DFT results

Formula	Space group	System	Functional	Remark	Result
IrMnTi<sub>4</sub>	P4/mmm	(110) face, film thickness 8.5 Å	r²SCAN	doubtful	density of states within about 0.2 eV of the Fermi level 0.935 states/eV per atom; spin polarisation near the Fermi level -22.18 %; largest spin moment on one atom 3.501 μB
Cu<sub>8</sub>As	I4/mmm	(110) face, film thickness 10.8 Å	SCAN+rVV10	-	density of states within about 0.2 eV of the Fermi level 0.319 states/eV per atom
USbTe	P4/nmm	(100) surface, 8.5 Å film	r²SCAN	-	density of states within about 0.2 eV of the Fermi level 0.792 states/eV per atom; spin polarisation near the Fermi level 61.18 %; largest spin moment on one atom 2.626 μB
RuUB<sub>4</sub>	Cmmm	(010) face, film thickness 4.7 Å	r²SCAN+rVV10	-	density of states within about 0.2 eV of the Fermi level 0.847 states/eV per atom
SnGe<sub>8</sub>C	R3m	(11-20) face, film thickness 3.9 Å	r²SCAN	-	density of states within about 0.2 eV of the Fermi level 0.249 states/eV per atom
Sn<sub>6</sub>AuPt<sub>2</sub>	P-31m	-	DFT-LDA	-	density of states within about 0.2 eV of the Fermi level 0.412 states/eV per atom
palladium	R-3m	(0001) face, film thickness 6.8 Å	r²SCAN	-	density of states within about 0.2 eV of the Fermi level 2.298 states/eV per atom
TaSrBa<sub>2</sub>O<sub>6</sub>	C2/m	(010) face, film thickness 9.1 Å	HISS	-	density of states within about 0.2 eV of the Fermi level 0.427 states/eV per atom